DFT results

## L12 scandium trialuminide, Ru substitutional on Al (RuAl)
RPBE results
remark: not checked against measurements
defect relaxation volume: -2.8 Å3
lower bound over defect orientations of the formation energy change per unit tensile biaxial strain in the (001) plane: 16 meV/%
(dE_f/dε_∥)_max over orientations, (001) biaxial strain, tension positive: 26 meV/%
strain sensitivity of the defect formation energy under [100] uniaxial tensile stress, signed minimum over orientations: 6 meV/%
highest slope of formation energy vs. tensile strain among defect orientations, uniaxial stress along [100]: 15 meV/%

## amorphous indium gallium zinc oxide with an atomic ratio of In:Ga:Zn = 1:3:2, Ga atom (neighbours O at 1.80, 1.83, 1.87 and 1.91 Å; nearest metal Zn at 3.05 Å; 4.17 Å from the defect) at an O vacancy (charge +1; the missing O was bonded to 1 In, 1 Ga and 1 Zn; nearest metals Ga at 1.7 Å, Zn at 2.0 Å, In at 2.5 Å, Ga at 3.1 Å and In at 3.5 Å)
HSE06 on r2SCAN geometries results
remark: a learned potential made the glass; this form is never the stable one in HSE06
l = 0 component of the spin population in the atom's PAW augmentation sphere: 0.003 electrons
atomic p spin population (PAW sphere): 0.005 electrons
l = 2 spin population in the atom's PAW augmentation sphere: 0.002 electrons

## gas-phase ion-pair formation e⁻ + BF3(PMe3) → BF2(PMe3)⁺ + F⁻ + e⁻
r2SCAN-D4//ωB97X-D3(BJ) results
remark: not checked against measurements
0 K thermochemical threshold energy: 8.46 eV

## adsorbate-free Ru(0001) surface, ordered monolayer of the thiol C6H6S (R-SH → RS* + ½ H2, R = phenyl), areal density 3.97 nm⁻², 2-molecule supercell
BEEF-vdW on rev-vdW-DF2 geometries results
remark: this kind of calculation missed its lab check; such changes were mostly too negative
work function shift ΔΦ on coating: -1.91 eV

## bare W(110) slab, surface W atom (bonded to 10 W, and to Si of the adsorbate; level with the adsorbate-free surface's top heavy atom) beside reacted Si2Cl6 (split into ClSi (on W), Cl2Si (on W) and 3 × Cl (on W)), areal coverage of 0.88 per square nanometer
r2SCAN+rVV10 results
remark: other products may be lower
shortest W-W bond distance: 2.67 angstrom
longest W–W bond: 3.24 angstrom
W–Si bond length to the adsorbate: 2.45 angstrom

## fluorine substituting for oxygen in amorphous gallium zinc oxide with Ga:Zn = 5:1, on a threefold-coordinated O site with Ga neighbors at 1.81, 1.87 and 1.96 Å in the pristine host
HSE results
remark: a learned potential made the glass; not checked against measurements; one site in one model
V_O filling energy per ½F2 (charge 0 vacant, +1 occupied, εF at the CBM, negative if energy is released): -3.54 eV
V_O filling energy per ½F2 (charge +2 vacant, +1 occupied, εF at the CBM, negative if energy is released): -5.24 eV

## F/SiO2(0001) (α-quartz, F coverage 9.7 nm⁻²), etch step (*O)2SiF2 + CF2(g) → (*O)SiF2-CF2-*O (CF2 inserting into the Si-O back bond), in-plane cell area of 1.44 nm²
HSE06-D3(BJ)//r2SCAN+rVV10 results
remark: not checked against measurements
initial-state adsorption energy Ead (negative for binding): -0.19 eV
E(product) − E(separated reactants): -0.60 eV

## gas-phase dissociative ionization e⁻ + InMe(NHMe) → In(NHMe)⁺ + CH3 + 2 e⁻
r2SCAN-D4//ωB97X-D3(BJ) results
remark: not checked against measurements
0 K thermochemical threshold energy: 7.95 eV

## Si2CN4 (silicon carbodiimide nitride) (Aea2, no. 41), F interstitial (F_{i})
r²SCAN results
remark: the spin is unsure; a lower state may be missing
number of unpaired electrons in the -1 charge state: 0.0

## Cu(111) (clean surface), reaction RuO4 → RuO3* + O* at a full inhibitor layer of benzotriazole (bound by benzotriazole → C6H4N3* + ½ H2; 4.7 per nm²), less one molecule per cell,, supercell area 1.48 nm², p_gas = 10 Pa
transition-state theory on optB88-vdW//r2SCAN+rVV10 results
remark: not checked against measurements; from a constrained structure, not a true saddle; its electronic state is in doubt; the adsorbed precursor is ionized, so this holds only at about one per cell; the inhibitors move aside, over an unknown barrier; the rate leaves out the wait in a deeper state, so may be far too fast; the top may be a constrained point on the way into the layer; with estimated vibrations
decadic logarithm of the rate coefficient in s⁻¹ for reaction out of the adsorbed state at 250 °C: 9.5

## a regular Hf-O bond near the interface of HfO2 on Si(001), 1.7 Å into the amorphous HfO2 from interface 1, the upper (001) face of Si against HfO2, total charge 0, reaction: among the atoms of Hf-O + H2, a step that breaks Si-O and H-H and forms Si-H, O-Hf and O-H
HISS results
remark: one path at one site in one model; a more direct path may be much lower; an end point may not be fully relaxed; more than one step, with one saddle converged; not checked against measurements
ETS − E(site⁰) − E(H2, gas): 2.73 eV

## gas-phase reaction As(iPr)Cl2 → AsCl2 + iPr
CCSD(T)//PBE0-D3(BJ) results
ΔH_diss(298 K) of the bond: 253.2 kJ/mol

## Ni (nickel), Al-vacancy complex (VNi–AlNi), lowest-energy structure on the migration pathway
RPBE results
m_loc (solute): -0.1 μB
defect-induced magnetic moment change ΔM: -2.9 μB

## β-Si3N4(0001) with 6.0 × 10¹⁴ OH/cm² and 6.0 × 10¹⁴ NH/cm², etch step (*N)2(*NH)Si(OH) + H2O(g) → (*N)(*NH)Si(OH)2 + *NH (H2O breaking the Si-N back bond (to *N)), in-plane cell area of 1.50 nm²
r2SCAN+rVV10 results
remark: the surface is metastable, as it has a lower form; charges from the smooth valence density
net Bader charge on the atoms originating from the gas, with the products adsorbed: -0.35 e

## SiH3OC(CH3)(CHC(CH3)(O))* → acac* + SiH3* on Co/Si-terminated CoSi(100), acac: acetylacetonate
harmonic transition-state theory on r2SCAN+rVV10//rev-vdW-DF2 results
remark: the same calculation in rev-vdW-DF2 missed its lab check on barriers; a lower, chelated state may have been missed; it probably has a faster way to split; the slab's lower magnetic state isn't used
base-10 logarithm of the forward reaction rate constant in s⁻¹ at 200 °C: 0.4
base-10 logarithm of the forward reaction rate constant in s⁻¹ at 300 °C: 2.5
base-10 logarithm of the forward reaction rate constant in s⁻¹ at 400 °C: 4.0

## H-terminated Ge(001)-(2×1) except at the reaction site, reaction Si2H5* → SiH* + SiH4(g) (elimination from an adsorbed fragment; the group's SiH3 leaves with one of its own H atoms) at the two atoms of one dimer (Ge-Si2H5 and Ge-H), surface supercell of 2.56 nm²
HSE06-D3(BJ)//r2SCAN+rVV10 results
remark: not checked against measurements
activation barrier from the start of the path: 1.83 eV
Eb,rev referenced to the adsorbed products: 0.09 eV
max(Ej − Ei) over all states i and later states j of the reaction path, including the desorbed state: 2.09 eV

## purple plague (AuAl2), J ∥ [10-1] on (111), single crystal, Fuchs-Sondheimer-type diffuse surfaces with p = 0
r2SCAN + a Boltzmann size-effect model results
remark: not checked against measurements; its bulk resistivity comes from a calculation that missed its lab check
square-wire resistivity at 295 K and 5 nm linewidth: 28.7 μΩ cm
square-wire resistivity at 295 K and 10 nm linewidth: 17.2 μΩ cm
square-wire resistivity at 295 K and 20 nm linewidth: 11.3 μΩ cm

## a-Ga2O3 with interstitial O, at a site where it rests at charge 0 as a peroxide ion, with O bonded to Ga at 1.93 Å, Ga at 1.95 Å, and O bonded to Ga at 1.93 Å
r²SCAN results
remark: a learned potential made the glass; not checked against measurements, and a related check on crystals missed; the RPA puts such levels lower in energy; one site in one model
(0/2−) thermodynamic transition level below the conduction band edge: 1.04 eV

## the reaction HBr* → Br* + H* on Si-terminated C49-TiSi2(021) (axes a < c < b)
RPBE//rev-vdW-DF2 results
remark: not checked against measurements
surface reaction energy ΔE, each adsorbate in its own cell: -1.42 eV

## HN(CH3)2/θ-CuAl2(001) (Al-terminated)
RPBE//rev-vdW-DF2 results
remark: the same calculation in rev-vdW-DF2 missed its lab check
adsorption energy E_ads (negative = bound): -0.56 eV
formation energy referenced to gas-phase CH4, NH3 and H2: 1.63 eV

## amorphous In-Ga-Zn oxide (In:Ga:Zn = 1:1:4), In atom (bonded to 5 O at 2.06 to 2.15 Å), defect-free, quenched sample 4
r2SCAN with semicore states results
remark: such values missed their lab check, which had only other elements; a learned potential made the glass
¹¹⁵In NMR quadrupolar coupling parameter C_Q: 220 MHz

## metathesis reaction MoOCl3 + Si2H6 → MoH(O)Cl2 + SiH3SiH2Cl in the gas phase
transition-state theory with Eckart tunneling on PW6B95-D3(BJ)//ωB97X-D3(BJ) results
remark: not checked against measurements
log₁₀ of the rate coefficient in cm³ molecule⁻¹ s⁻¹ at 100 °C in the high-pressure limit: -22.5
log₁₀ of the rate coefficient in cm³ molecule⁻¹ s⁻¹ at 200 °C in the high-pressure limit: -20.9
log₁₀ of the rate coefficient in cm³ molecule⁻¹ s⁻¹ at 300 °C in the high-pressure limit: -19.8
log₁₀ of the rate coefficient in cm³ molecule⁻¹ s⁻¹ at 400 °C in the high-pressure limit: -19.0

## the gas-phase ligand exchange Sc(MeCp)3 + AlH3 → ScH(MeCp)2 + AlH2(MeCp)
PBE0-D3(BJ)//ωB97X-D3(BJ) results
remark: not checked against measurements
ΔHr(T = 298 K): 17.8 kJ/mol

## single Bi adatom on free-standing monolayer h-BN containing a B monovacancy with its 3 edge atoms substituted by O
rev-vdW-DF2 on r2SCAN+rVV10 geometries results
remark: not checked against measurements; assumes that the spin changes freely
Eb for penetration through the sheet, from the landing site: 5.54 eV